Simulation summary

r2SCAN+rVV10 shifted to the HSE06 gap predicts that AgCdTeBr in R3m, #160 has a real part of the refractive index at 589 nm with the electric field perpendicular to c of 2.58 and a refractive index nc at 589 nm of 2.57. r2SCAN+rVV10 shifted to the HSE06 gap gives MgIBr in P2_1/m, #11 a n(589 nm) for E ⊥ bc of 1.98, a refractive index nc at 589 nm of 2.00 and a n (E ∥ b, λ = 589 nm) of 2.02.